{"compound": "HfCrN2", "space_group": "P-6m2", "system": "on the lattice of HfMoN2", "method": "GGA-PBEsol", "remark": "doubtful", "density of states within about 0.2 eV of the Fermi energy [states/eV per atom]": 0.463, "mean Fermi velocity ⟨vF⟩ [10⁵ m/s]": 1.455}
{"compound": "ZrTaN2", "space_group": "R-3m", "system": "at 6 GPa", "method": "BLYP", "density of states within about 0.2 eV of the Fermi energy [states/eV per atom]": 0.374, "mean Fermi velocity ⟨vF⟩ [10⁵ m/s]": 8.889}
{"compound": "NbWIr6", "space_group": "P-6m2", "system": "-2% uniaxial strain along [0001]", "method": "WC", "density of states within about 0.2 eV of the Fermi energy [states/eV per atom]": 0.421}
{"compound": "MnFeNi6", "space_group": "P4/mmm", "system": "+1% biaxial strain in the (001) plane", "method": "GGA-PBEsol", "density of states within about 0.2 eV of the Fermi energy [states/eV per atom]": 0.781, "spin polarisation near the Fermi level [%]": -31.17, "largest atomic spin magnetic moment [Bohr magnetons]": 3.257, "energy difference ΔE with respect to the unstrained lattice [meV per atom]": 1.753, "average in-plane stress (tensile positive) [GPa]": 2.622}
{"compound": "1T-palladium ditelluride", "method": "rSCAN", "density of states within about 0.2 eV of the Fermi energy [states/eV per atom]": 0.461}
{"compound": "Ta2W", "space_group": "Fmmm", "system": "+0.75% uniaxial strain along [100]", "method": "r2SCAN+rVV10", "density of states within about 0.2 eV of the Fermi energy [states/eV per atom]": 0.874, "mean Fermi velocity ⟨vF⟩ [10⁵ m/s]": 5.854}
{"compound": "Ag3Cu3Sn2", "space_group": "Pm", "system": "-0.75% biaxial strain in the (001) plane", "method": "r²SCAN", "density of states within about 0.2 eV of the Fermi energy [states/eV per atom]": 0.216}
{"compound": "Pt3Cd3Sn2", "space_group": "Pmm2", "method": "GGA-PBE", "density of states within about 0.2 eV of the Fermi energy [states/eV per atom]": 0.365}
{"compound": "CrMoN2", "space_group": "P-3m1", "method": "DFT-LDA", "remark": "doubtful", "density of states within about 0.2 eV of the Fermi energy [states/eV per atom]": 0.687, "mean Fermi velocity ⟨vF⟩ [10⁵ m/s]": 4.344}
{"compound": "ordered RuGe0.5Si0.5", "space_group": "Pmn2_1", "system": "on the lattice of Ni2GeSi", "method": "r²SCAN", "density of states within about 0.2 eV of the Fermi energy [states/eV per atom]": 0.718}
{"compound": "ordered Hf0.5Zr0.5N", "space_group": "P4/mmm", "system": "on the lattice of HfTiN2", "method": "GGA-PBEsol", "density of states within about 0.2 eV of the Fermi energy [states/eV per atom]": 0.282, "mean Fermi velocity ⟨vF⟩ [10⁵ m/s]": 10.78}
{"compound": "GaVCGe", "space_group": "P3m1", "system": "at 1.5 GPa", "method": "GGA-PBEsol", "density of states within about 0.2 eV of the Fermi energy [states/eV per atom]": 0.617, "spin polarisation near the Fermi level [%]": -20.44}
{"compound": "RhPt2Ni", "space_group": "P3m1", "system": "on the lattice of RhCo2Ni", "method": "r²SCAN", "density of states within about 0.2 eV of the Fermi energy [states/eV per atom]": 1.178, "mean Fermi velocity ⟨vF⟩ [10⁵ m/s]": 3.698, "spin polarisation near the Fermi level [%]": -26.50, "largest atomic spin magnetic moment [Bohr magnetons]": 0.888}
{"compound": "TiSnSe4", "space_group": "P2/m", "method": "rev-vdW-DF2", "density of states within about 0.2 eV of the Fermi energy [states/eV per atom]": 0.317}
{"compound": "Ti2NbN3", "space_group": "Immm", "system": "+0.75% biaxial strain in the (001) plane", "method": "GGA-PBEsol", "density of states within about 0.2 eV of the Fermi energy [states/eV per atom]": 0.410, "energy difference ΔE with respect to the unstrained lattice [meV per atom]": 1.645, "average in-plane stress (tensile positive) [GPa]": 4.291}
{"compound": "HfTiMoS6", "system": "2D slab, on the lattice of HfSnMoS6", "method": "r²SCAN", "density of states within about 0.2 eV of the Fermi energy [states/eV per atom]": 0.422, "spin polarisation near the Fermi level [%]": 100, "largest atomic spin magnetic moment [Bohr magnetons]": 1.636}
{"compound": "antifluorite magnesium plumbide", "system": "on the lattice of Mg2Sn", "method": "GGA-PBEsol", "remark": "doubtful", "density of states within about 0.2 eV of the Fermi energy [states/eV per atom]": 0.088}
{"compound": "D023 hafnium trialuminide", "system": "+1% biaxial strain in the (110) plane", "method": "LDA (VWN)", "density of states within about 0.2 eV of the Fermi energy [states/eV per atom]": 0.283}
{"compound": "LiCaIn2", "space_group": "F-43m", "method": "GGA-PBE", "density of states within about 0.2 eV of the Fermi energy [states/eV per atom]": 0.546, "mean Fermi velocity ⟨vF⟩ [10⁵ m/s]": 5.838}
{"compound": "WVSe4", "space_group": "P-6m2", "method": "PBE+D3(BJ)", "density of states within about 0.2 eV of the Fermi energy [states/eV per atom]": 0.244, "spin polarisation near the Fermi level [%]": -31.02, "largest atomic spin magnetic moment [Bohr magnetons]": 0.822}
{"compound": "AlB2-type lutetium diboride", "space_group": "P6/mmm", "method": "PBE+rVV10L", "density of states within about 0.2 eV of the Fermi energy [states/eV per atom]": 0.287, "mean Fermi velocity ⟨vF⟩ [10⁵ m/s]": 6.894}
{"compound": "Ge2VSbSe5", "space_group": "P3m1", "method": "r2SCAN+rVV10", "density of states within about 0.2 eV of the Fermi energy [states/eV per atom]": 0.325, "spin polarisation near the Fermi level [%]": 91.35, "largest atomic spin magnetic moment [Bohr magnetons]": 2.164}
{"compound": "CdZnTe2", "space_group": "R-3m", "method": "GGA-PBEsol", "density of states within about 0.2 eV of the Fermi energy [states/eV per atom]": 0.463, "mean Fermi velocity ⟨vF⟩ [10⁵ m/s]": 5.783}
{"compound": "TiNbCo4Al2", "space_group": "P4/mmm", "method": "revTPSS", "density of states within about 0.2 eV of the Fermi energy [states/eV per atom]": 0.410, "spin polarisation near the Fermi level [%]": 99.93, "largest atomic spin magnetic moment [Bohr magnetons]": 0.864}
{"compound": "ReSSe", "space_group": "P6_3mc", "method": "optB88-vdW", "density of states within about 0.2 eV of the Fermi energy [states/eV per atom]": 1.048, "arithmetic mean of the Voigt and Reuss shear moduli [GPa]": 17.57, "Young's modulus (Voigt–Reuss–Hill average) [GPa]": 46.09, "c11 [GPa]": 63.02, "c12 [GPa]": 21.08, "c13 [GPa]": 34.39}
{"compound": "alpha′-Ag3In", "space_group": "Pm-3m", "method": "rSCAN", "density of states within about 0.2 eV of the Fermi energy [states/eV per atom]": 0.286, "mean Fermi velocity ⟨vF⟩ [10⁵ m/s]": 13.03}
{"compound": "cobalt diarsenide", "space_group": "Pnnm", "method": "r²SCAN", "density of states within about 0.2 eV of the Fermi energy [states/eV per atom]": 0.281, "structural energy difference relative to the P21/c form [meV per atom]": 19.89}
{"compound": "Sb2O4Se", "space_group": "C2/m", "system": "at 6 GPa", "method": "WC", "density of states within about 0.2 eV of the Fermi energy [states/eV per atom]": 0.331}
{"compound": "Au2AgSn2", "space_group": "I4_1/amd", "method": "revTPSS", "density of states within about 0.2 eV of the Fermi energy [states/eV per atom]": 0.341}
{"compound": "TiMoCo4", "space_group": "F-43m", "method": "PBE+rVV10L", "density of states within about 0.2 eV of the Fermi energy [states/eV per atom]": 1.753}
{"compound": "MgAg6", "space_group": "I4/mmm", "method": "vdW-DF-cx", "density of states within about 0.2 eV of the Fermi energy [states/eV per atom]": 0.281}
{"compound": "Al2SbF", "space_group": "P-6m2", "system": "on the lattice of Ga2SbF", "method": "rev-vdW-DF2", "density of states within about 0.2 eV of the Fermi energy [states/eV per atom]": 0.546}